Simulation summary

According to optPBE-vdW, ruthenium incorporated on the cobalt sublattice (RuCo) in CaCo2SiP (space group I4mm) (1 in every 10 substituted) (remark: doubtful: it includes the strain energy of another functional's geometry) has an energy of substitution of -0.14 eV.

At the r2SCAN+D3(BJ) level, the (110) facet of Sc3CP (space group Cmcm) (13.3 Å slab) shows a surface energy γ of 2.05 J/m^2.

According to GGA-PBEsol, CeYRh2P2 (space group Pc) has a volume of 18.3 Å^3/atom.

According to DFT-LDA, arsenic incorporated on the selenium sublattice (AsSe) in ordered CaSe0.5Te0.5 (space group P4/mmm) (25% As substitution) (remark: doubtful: differences from other cells or methods may come from unequal k-meshes, smearings or other settings) has a maximum spin magnetic moment on a single atom of 0.000 μ_B.

According to mBEEF, Ga substituting for Mn in Y2MnSe4 (space group I41/amd) (1 in 4) (remark: doubtful: it includes the strain energy of another functional's geometry) has an energy of substitution of 1.28 eV.

According to r²SCAN, a 2D slab of La2SeSTe4 (space group Amm2) (thickness of 2 layers) has an electronic DOS in a window of about ±0.2 eV centered on the Fermi energy of 0.162 states/eV per atom.

At the GGA-PBEsol level, Sn5Ge6C (space group Cm) shows an electronic DOS in a window of about ±0.4 eV centered on the Fermi energy of 0.159 states/eV per atom.

According to r²SCAN, the (110) facet of ordered CoIn0.2Al0.8 (space group P4/mmm) (4.0 Å slab) (remark: doubtful) has a workfunction of 4.49 eV.

According to HSE03, a neutral sulfur monovacancy (VS) (site 4 of 5) in Ti2Mo2S5Te3 (space group P3m1) (supercell of 36 atoms) has an electronic DOS in a window of about ±0.4 eV centered on the Fermi energy of 0.321 states/eV per atom.

At the r2SCAN+D3(BJ) level, HfMoO5 (space group C2/c) shows an electron effective mass m* of 1.34 mₑ.

At the SevenNet-0 (machine-learned potential) level, FeCuPt3Pd4 (space group Fmm2) shows a G_Hill of 40.99 GPa, a polycrystalline Young's modulus (Hill) of 113.7 GPa, a highest phonon frequency at q = 0 for the cell used in the calculation of 178.4 1/cm, a formation energy referenced to the I4/mmm phases of FePt4Pd4 and FeCu4Pd4 of -19.26 meV per atom, a Poisson's ratio from the Hill-averaged bulk and shear moduli of 0.386 and a polycrystalline longitudinal sound velocity of 3.959 km s⁻¹.

At the GGA-PBEsol level, InGa4P3NSb (space group Cm) shows a formation energy referenced to the Cm phases of InGa4P4Sb and InGa4N4Sb of 25.43 meV per atom.

At the GGA-PBEsol level, the (11-20) facet of SrGa2Si2 (space group P-3m1) (8.4 Å slab) shows a surface energy γ of 0.73 J/m^2.

At the PET-OMAD-S (machine-learned potential) level, the (110) facet of Ti3WRu2 (space group P4/mmm) (4.3 Å slab) shows a surface energy γ of 2.38 J/m^2.

According to GGA-PBEsol, neutral antisite niobium on the molybdenum sublattice (NbMo) in TaNb6MoC4 (space group P3m1) (48-atom supercell, referenced to the pure elements) has a defect formation energy of -0.48 eV.

According to MACE-MPA-0 (machine-learned potential), ordered Al0.75Ga0.25N (space group I-42m) has an elastic constant C44 of 162.6 GPa, a Poisson's ratio from the Hill-averaged bulk and shear moduli of 0.253, a hardness (Vickers, empirical estimate) of 17.06 GPa, a polycrystalline longitudinal sound velocity of 9.314 km s⁻¹, a polycrystalline shear wave velocity of 5.359 km s⁻¹ and a θD from elastic constants of 799.0 K.

According to HSE, the (001) surface of Ca2PN3 (space group Cmce) (11.2 Å film) has an E_vac − E_CBM of 1.25 eV.

At the GGA-PBEsol level, Mg substituting for Mn in MnZnGa2 (space group P4/mmm) (1 in 8) shows an electronic DOS in a window of about ±0.4 eV centered on the Fermi energy of 0.337 states/eV per atom, a spin polarization near the Fermi level of -0.12 %, a total spin moment per cell of 3.705 μ_B and a maximum spin magnetic moment on a single atom of 3.098 μ_B.

At the rMS-RPBEl level, Mg19AlPd8Cu4 (space group Cm) shows an electronic DOS in a window of about ±0.4 eV centered on the Fermi energy of 0.332 states/eV per atom.

According to mBEEF, Sc9ZrIn2 (space group P4/mmm) (remark: doubtful: it includes the strain energy of another functional's geometry) has an E_form of -0.21 eV per atom.

According to HSE, the (110) facet of Cs4CrTe4 (space group I-42m) (15.9 Å slab) has a maximum spin magnetic moment on a single atom of 3.085 μ_B.

At the GGA-PBEsol level, vanadium incorporated on the titanium sublattice (site 1 of 2) in Ti2AlC (space group R3m) (1 in every 14 substituted) shows an energy of substitution of 0.37 eV.

At the HSE level, a neutral yttrium monovacancy (VY) in LaYBiTe (space group R3m) (52-atom supercell, referenced to the pure elements) (remark: doubtful: it includes the strain energy of another functional's geometry) shows a defect formation energy of 1.80 eV.

According to HSE, neutral antisite zinc on the aluminum sublattice (ZnAl) (site 2 of 3) in Ta2Zn3Al3 (space group Pmmm) (supercell of 32 atoms) has an electronic DOS in a window of about ±0.4 eV centered on the Fermi energy of 0.220 states/eV per atom.

According to r²SCAN, neutral antisite yttrium on the scandium sublattice (YSc) in YScAl2N4 (space group C2/m) (supercell of 32 atoms) has an average outward relaxation of the first-neighbor shell around the defect of 0.082 Å and a largest displacement magnitude among host-lattice atoms of 0.118 Å.

According to BEEF-vdW, oxygen incorporated on the nitrogen sublattice (ON) (next to 6 Nb) in HfTa2Nb3N6 (space group P-6m2) (1 in every 24 substituted) (remark: doubtful: it includes the strain energy of another functional's geometry) has an energy of substitution of -0.89 eV.

At the r²SCAN level, the (001) facet of MnAlSi (space group P4/nmm) (5.7 Å slab) (remark: doubtful) shows a surface energy γ of 1.59 J/m^2.

According to HSE, the (11-20) facet of Mn4NiAuN2 (space group P-6m2) (7.0 Å slab) has a calculated VBM–CBM gap of 0.00 eV.

At the GGA-PBEsol level, a neutral helium interstitial (He_i) in LaGe3 (space group R-3m) (supercell of 48 atoms) shows a largest displacement magnitude among host-lattice atoms of 0.159 Å.

According to r2SCAN+rVV10, Tl5InS4 (space group C2/m) has a lattice parameter a of 17.73 Å, a b-axis lattice constant of 3.955 Å, a c-axis length of 8.230 Å, a mass per unit volume of 7.665 g cm⁻³, an average nearest-neighbor distance of 2.776 Å and a conventional unit-cell parameter β of 108.3 degrees.

According to GGA-PBEsol, the (0001) facet of Mg4NiCu2 (space group R-3m) (14.0 Å slab) has an electronic DOS in a window of about ±0.2 eV centered on the Fermi energy of 0.487 states/eV per atom.

According to MACE-MPA-0 (machine-learned potential), MnPdTe4 (space group C2/m) has a G_Hill of 16.20 GPa, a polycrystalline Young's modulus (Hill) of 42.95 GPa, a Poisson's ratio from the Hill-averaged bulk and shear moduli of 0.326, a polycrystalline longitudinal sound velocity of 2.955 km s⁻¹, a polycrystalline shear wave velocity of 1.502 km s⁻¹ and a θD from elastic constants of 169.4 K.